HSE06 on r2SCAN geometries predicts that a Zn atom (bonded to 4 O; 3.22 Å from the defect) at interstitial H (charge -1; as H on metal; nearest metals Zn at 1.7 Å, In at 1.9 Å, Zn at 2.7 Å, Zn at 2.8 Å and Zn at 3.0 Å) in a-InZnO (In:Zn = 1:5) (remark: such values missed their lab check; a learned potential made the glass; usually not the lowest form at this charge; includes a lasting rearrangement of the glass) has a quadrupole coupling C_Q of ⁶⁷Zn of 22.3 MHz. HSE06 gives Ir on Ti's site in rhombohedral BaTiO3 in R3m (with the pure elements as reservoirs) (remark: a hybrid suits this metal reservoir poorly; not checked against measurements) a formation energy with Fermi level at valence band top (charge 0) of 7.98 eV and a formation energy with Fermi level at valence band top (charge -1) of 9.96 eV.